{"formula": "Cd4ZnS4Te", "sg": "Imm2", "xc": "Stillinger-Weber (force field)", "lowest optical phonon at the zone centre (negative if imaginary) [cm⁻¹]": 48.17}
{"formula": "BaSn2Ge2", "sg": "I4/mmm", "case": "Sr incorporated on the Ba sublattice (Sr(Ba)), substituted fraction x = 1/5", "xc": "r2SCAN+SOC", "substitution energy [eV]": 0.6}
{"formula": "SrCaGa2", "sg": "Amm2", "case": "(010) face, 8.2 Å thick layer", "xc": "DFT (PBEsol)", "mean distance to the nearest neighbour [Å]": 2.863, "distance between the film's outermost nuclei [Å]": 6.499, "shortest distance between two atoms [Å]": 2.569}
{"formula": "Fe5Ge3", "sg": "Im-3m", "measured": "Fe5Ge3 (B8_2, P63/mmc): ordered moment 1.3 μB (for Fe, 0 K, 2a site)", "xc": "r2SCAN meta-GGA", "density of states within about 0.4 eV of the Fermi level [states/eV per atom]": 0.805, "spin polarisation near the Fermi level [%]": -50.99, "largest spin moment on one atom [μB]": 2.855}
{"formula": "Sc12ZnIn3", "sg": "P4/mmm", "case": "Mg substituting for In (site 2 of 2), 1 in 6", "xc": "DFT (PBEsol)", "substitution energy [eV]": 1.4}
{"formula": "LaYCrN4", "sg": "P2_1/m", "xc": "MACE-MPA-0 (machine-learned potential)", "energy of formation [eV per atom]": -1.2}
{"formula": "Ga8Se3S5", "sg": "P1", "case": "neutral vacant S site (Va(S)) (site 2 of 5), supercell size: 32 atoms, reference: pure elements", "xc": "DFT-LDA", "remark": "doubtful: it includes the strain energy of another functional's geometry", "defect formation energy [eV]": 3.3}
{"formula": "LaRhPdSbAs", "sg": "P4/nmm", "case": "(100) face, 4.5 Å thick layer", "xc": "r2SCAN meta-GGA", "density of states within about 0.2 eV of the Fermi level [states/eV per atom]": 0.476}
{"formula": "Ag4CdHgSn2S4Se4", "sg": "P1", "xc": "DFT (PBEsol)", "theoretical band gap [eV]": 0.0}
{"formula": "MgZnTe2", "sg": "Pnma", "case": "(100) face, 11.2 Å thick layer", "xc": "N12-SX", "theoretical smallest direct gap [eV]": 2.145}
{"formula": "Cd2SnSiO6", "sg": "R3", "xc": "HSE06 hybrid DFT", "lattice constant a [Å]": 5.201, "lattice constant c [Å]": 14.86}
{"formula": "Ga8As3Sb5", "sg": "P1", "case": "neutral As vacancy (site 1 of 3), 32-atom cell", "xc": "DFT-LDA", "density of states within about 0.4 eV of the Fermi level [states/eV per atom]": 0.136}
{"formula": "Sn2S3 (tin sesquisulfide)", "sg": "P2_1/m", "case": "sheet, 2L", "measured": "Sn2S3 (Pnma): ionisation energy 4.66 eV (single crystal, 300 K, XPS)", "xc": "BEEF-vdW", "ionization potential [eV]": 5.9}
{"formula": "LaYCu2Hf4N8", "sg": "Amm2", "xc": "HSE06 hybrid DFT", "volume [Å³ per atom]": 12}
{"formula": "Zr3Ge3N8", "sg": "Imm2", "case": "neutral Li interstitial (Li(i)), supercell size: 28 atoms, reference: pure elements", "xc": "PET-OMAD-S (machine-learned potential)", "defect formation energy [eV]": -1.2}
{"formula": "SrYPt2P2", "sg": "P-3m1", "xc": "DFT (PBEsol)", "lowest optical phonon at the zone centre (negative if imaginary) [cm⁻¹]": 67.82}